| Crystal | Space group | System | Functional | Remark | Result |
|---|---|---|---|---|---|
| Y2CuGe6 | Amm2 | (010) surface, 8.0 Å film | BEEF-vdW | - | computed band-gap energy 0.00 eV |
| LaIrZn | Pnma | - | mTASK | - | computed band-gap energy 0.00 eV |
| ZrGe3S2Se6 | P1 | - | rev-vdW-DF2 | - | formation energy per atom -0.43 eV per atom |
| NaCuClI | P3m1 | neutral native Na interstitial, 36-atom cell, from the pure elements | DFT-r2SCAN | doubtful: it includes the strain energy of another functional's geometry | E<sub>f</sub> 0.46 eV |
| (110) WIr<sub>2</sub>Ga surface | P4/mmm | 4.0 Å film | PET-OMAD-S (machine-learned potential) | - | surface formation energy 2.63 J/m2 |
| AgMnSe<sub>2</sub> | P-3m1 | - | DFT-PBEsol | - | DOS near E<sub>F</sub> (about ±0.2 eV) 0.431 states/eV per atom; average electron speed at the Fermi level 3.680 10⁵ m/s; spin polarisation in the vicinity of the Fermi level 58.83 %; polycrystalline shear modulus in the Voigt-Reuss-Hill approximation 13.44 GPa; modulus of elasticity (Hill average) 38.05 GPa; elastic constant C<sub>11</sub> 92.45 GPa |
| (010) LaYCo<sub>2</sub> surface | Amm2 | 6.0 Å film | DFT-r2SCAN | - | surface formation energy 1.34 J/m2 |
| Ra<sub>2</sub>LuSbO<sub>6</sub> | Fm-3m | - | r2SCANh | - | computed widest DOS gap near the Fermi level E<sub>F</sub> 4.949 eV; computed HOMO-LUMO energy gap ΔE<sub>HL</sub> 4.949 eV |
| InGa<sub>2</sub>AsSb<sub>2</sub> | P3m1 | Ga-site Zn (site 2 of 4), 1 in 12 | MS1 | - | computed HOMO-LUMO energy gap ΔE<sub>HL</sub> 0.000 eV |
| (100) Sc<sub>5</sub>SiSe<sub>4</sub> surface | I4/m | 4.3 Å film | optB88-vdW | - | DOS near E<sub>F</sub> (about ±0.2 eV) 0.610 states/eV per atom |
| MgBeSe<sub>2</sub> | I-42d | - | r2SCAN+D3(BJ) | - | effective mass of electrons 0.38 m0 |
| TiMoSe<sub>2</sub>Te<sub>2</sub> | P3m1 | Te-site I (next to 3 Mo), 12.5% I | SCAN | - | DOS near E<sub>F</sub> (about ±0.4 eV) 0.499 states/eV per atom |